Within r2SCAN+rVV10, an S atom (bonded to 3 O and C) of intact adsorbed MeSO3H on a-Al2O3 with OH coverage of 7.2 nm⁻² (adsorption density 0.90 nm⁻²) (remark: one small patch, and a learned potential made the glass; the surface is metastable, as it has a lower form; at best metastable, as a reacted form is lower) is found to have a shortest S–O bond length of 1.42 Å, a d_max(S–O) of 1.53 Å, an interatomic distance between bonded S and C atoms of 1.75 Å and a z coordinate relative to the highest non-hydrogen atom of the slab without adsorbate of 1.2 Å.

An S atom (in a molecule with no bond to the surface; bonded to 3 O and C) of intact adsorbed MeSO3H on CH3-terminated amorphous SiO2 (4.1 Si-CH3 nm⁻²) (adsorption density 0.69 nm⁻²) was studied in r2SCAN+rVV10 (remark: one small patch, and a learned potential made the glass), where its shortest S–O bond length equals 1.43 Å, its d_max(S–O) equals 1.58 Å, its interatomic distance between bonded S and C atoms equals 1.77 Å and its z coordinate relative to the highest non-hydrogen atom of the slab without adsorbate equals -1.0 Å.

An S atom (in CH3O3S; bonded to 3 O and C) of reacted MeSO3H (split into CH3O3S (on Zr) and H (on O)) on hydroxylated (-111) surface of monoclinic ZrO2 with 4.5 bridging OH groups per nm² (adsorption density 0.75 nm⁻²) was studied in r2SCAN+rVV10 (remark: other products may be lower), where its shortest S–O bond length equals 1.44 Å, its d_max(S–O) equals 1.50 Å, its interatomic distance between bonded S and C atoms equals 1.76 Å and its z coordinate relative to the highest non-hydrogen atom of the slab without adsorbate equals 1.3 Å.

An S atom (in CH4O2S, which has no bond to the surface; bonded to 2 O and C) of reacted MeSO3H (split into CH4O2S (with no bond to the surface) and O (on Si)) on (OH + H)/Si(100)-(2×1) (one pair per dimer, all OH on one side of the row) (adsorption density 0.85 nm⁻²) was studied in r2SCAN+rVV10 (remark: other products may be lower), where its shortest S–O bond length equals 1.47 Å, its d_max(S–O) equals 1.64 Å, its interatomic distance between bonded S and C atoms equals 1.79 Å and its z coordinate relative to the highest non-hydrogen atom of the slab without adsorbate equals 1.4 Å.